First-principles data

Crystal & Functional & Remark & Segregation energy relative to the same defect in bulk RhAl (negative = favourable) [eV] \\
\hline
diffusion of the pair of substitutional S and a vacancy on Al sites along the Σ5 (310)[001] symmetric tilt grain boundary in CsCl-type RhAl & DFT (PBEsol) & not checked against measurements & -2.34 \\